DFT-HSE06 gives a nearest-neighbor Cl_{O}–Ge_{Zr} pair in monoclinic zirconium(IV) oxide a transition level ε(+/-) measured from the VBM of 3.83 eV and a transition level ε(+/-) measured down from the CBM of 1.38 eV.

DFT-r2SCAN predicts that the (100) facet of BaSrCu2O4 in Amm2 (top layer BaCuO2, then SrCuO2, from the bulk band edges) has an EA of 2.4 eV.